Within r2SCAN+rVV10, the reaction Ti-O + H2O → Ti-OH + H-O of one molecule with one Ti-O bond in TiO₂ glass (at one 1.82 Å bond picked for a low product, with the attacked Ti bonded to 5 O, and the leaving O to 2 Ti at an angle of 146° to the bond, before the molecule comes) (remark: a learned potential made the glass) is found to have a partial charge of the attacked titanium from Bader analysis of 2.27 e and a net Bader charge on the departing O of -1.11 e.